r2SCAN with a full core hole gives an O atom (neighbours Zn at 2.03 Å (which has 4 O), In at 2.16 Å (5 O), In at 2.17 Å (6 O), In at 2.31 Å (5 O)) in a-InGaZnO<sub>4</sub> (cooling rate 3 K/ps) (defect-free, quenched sample 7, 1 eV broadening, energy scale calibrated to ZnO's measured peak) (remark: such values missed their lab check; a learned potential made the glass) an onset energy of the oxygen K-edge NEXAFS spectrum at the 0.25 Mb level of 531.79 eV, an O K-edge absorption centroid position in the 528–548 eV window of 538.15 eV and an energy of the absorption maximum in the single-peaked O K-edge spectrum of 533.1 eV.
r2SCAN with half a core hole gives an O atom (neighbours Ga at 1.83 Å (which has 4 O), Ga at 1.85 Å (4 O), In at 2.09 Å (6 O); 3.5 Å from the defect) at an O vacancy (charge +2; the missing O was bonded to 1 In and 2 Ga; nearest metals In at 2.4 Å, Ga at 2.5 Å, Ga at 2.6 Å, Ga at 2.8 Å and Ga at 3.2 Å) in amorphous In-Ga oxide (In:Ga = 1:2) (1 eV broadening, energy scale calibrated to ZnO's measured peak) (remark: such values missed their lab check; a learned potential made the glass; includes a lasting rearrangement of the glass) an onset energy of the oxygen K-edge NEXAFS spectrum at the 0.25 Mb level of 532.74 eV, an O K-edge absorption centroid position in the 528–548 eV window of 539.35 eV, an O K-edge XANES peak energy (peak 1 of 3) of 535.3 eV, an energy of the 2nd of 3 maxima in the oxygen K-edge X-ray absorption spectrum of 538.9 eV and a position of the 3rd of 3 oxygen K-edge X-ray absorption peaks of 544.4 eV.
r2SCAN with half a core hole predicts that an O atom (neighbours Ga at 1.86 Å (which has 4 O), Ga at 1.88 Å (4 O), Zn at 1.90 Å (3 O); 2.85 Å from the defect) at an O vacancy (charge +2; the missing O was bonded to 1 In, 1 Ga and 2 Zn; nearest metals Ga at 2.5 Å, In at 2.6 Å, Zn at 2.6 Å, Zn at 3.4 Å and Ga at 3.5 Å) in amorphous InGaZnO_x (In/Ga/Zn molar ratio 1/2/1) (1 eV broadening, energy scale calibrated to ZnO's measured peak) (remark: such values missed their lab check; a learned potential made the glass) has an onset energy of the oxygen K-edge NEXAFS spectrum at the 0.25 Mb level of 532.54 eV, an O K-edge absorption centroid position in the 528–548 eV window of 539.20 eV, an O K-edge XANES peak energy (peak 1 of 3) of 534.5 eV, an energy of the 2nd of 3 maxima in the oxygen K-edge X-ray absorption spectrum of 537.4 eV and a position of the 3rd of 3 oxygen K-edge X-ray absorption peaks of 542.3 eV.
r2SCAN with a full core hole gives an O atom (neighbours Ga at 1.79 Å (which has 4 O), Zn at 1.94 Å (5 O), Zn at 1.95 Å (4 O)) in amorphous Ga-Zn oxide (Ga:Zn = 1:1) (defect-free, quenched sample 2, 1 eV broadening, energy scale calibrated to ZnO's measured peak) (remark: such values missed their lab check; a learned potential made the glass) an onset energy of the oxygen K-edge NEXAFS spectrum at the 0.25 Mb level of 532.08 eV, an O K-edge absorption centroid position in the 528–548 eV window of 538.60 eV, an O K-edge XANES peak energy (peak 1 of 2) of 535.6 eV and an energy of the 2nd of 2 maxima in the oxygen K-edge X-ray absorption spectrum of 543.6 eV.